Calculated properties

Task: estimate the harmonic transition-state theory on r2SCAN+rVV10//rev-vdW-DF2 result for the step HBr* + O* → OH* + Br* on the (110) facet of Mo (remark: the same calculation in rev-vdW-DF2 missed its lab check on barriers).
Answer: log10(kf/s⁻¹) at 200 °C, per site at unit coverages 12.2, log10(kf/s⁻¹) at 300 °C, per site at unit coverages 12.2, log10(kf/s⁻¹) at 400 °C, per site at unit coverages 12.2 and 300 °C reverse rate constant per site at unit coverages, log10(k/s⁻¹) -0.2

Q: What does harmonic transition-state theory on rev-vdW-DF2 give for the reaction CH2CHCHCH2O* → CH2CHCCH2O* + H* on Ru(10-15) (remark: this method missed its lab check on barriers)?
A: The log10 of the forward rate constant in s⁻¹ at 200 °C is 7.9, the log10 of the forward rate constant in s⁻¹ at 300 °C is 8.7, the log10 of the forward rate constant in s⁻¹ at 400 °C is 9.3 and the 300 °C reverse rate constant per site at unit coverages, log10(k/s⁻¹) is 7.6.

Task: estimate the harmonic transition-state theory on r2SCAN+rVV10//rev-vdW-DF2 result for the reaction COOH* → CO* + OH* on Rh(211) (remark: the same calculation in rev-vdW-DF2 missed its lab check on barriers; the slab's lower magnetic state isn't used).
Answer: log10 of the forward rate constant in s⁻¹ at 200 °C 8.1, log10 of the forward rate constant in s⁻¹ at 300 °C 9.1, log10 of the forward rate constant in s⁻¹ at 400 °C 9.8 and 300 °C reverse rate constant per site at unit coverages, log10(k/s⁻¹) -1.2

Task: estimate the harmonic transition-state theory on r2SCAN+rVV10//rev-vdW-DF2 result for CH2COH(a) → CH2CO(a) + H(a) on the Ir(111) facet (remark: the same calculation in rev-vdW-DF2 missed its lab check on barriers).
Answer: log10 of the forward rate constant in s⁻¹ at 200 °C 7.5, log10 of the forward rate constant in s⁻¹ at 300 °C 8.5, log10 of the forward rate constant in s⁻¹ at 400 °C 9.1 and 300 °C reverse rate constant per site at unit coverages, log10(k/s⁻¹) 6.1

Q: What does harmonic transition-state theory on optB88-vdW//rev-vdW-DF2 give for H atom transfer from adsorbed SiHI to the Si-terminated NiSi2(111) surface, leaving SiI* (remark: the same calculation in rev-vdW-DF2 missed its lab check on barriers)?
A: The log10 of the forward rate constant in s⁻¹ at 200 °C is 10.2, the log10 of the forward rate constant in s⁻¹ at 300 °C is 10.7, the log10 of the forward rate constant in s⁻¹ at 400 °C is 11.0 and the 300 °C reverse rate constant per site at unit coverages, log10(k/s⁻¹) is 8.4.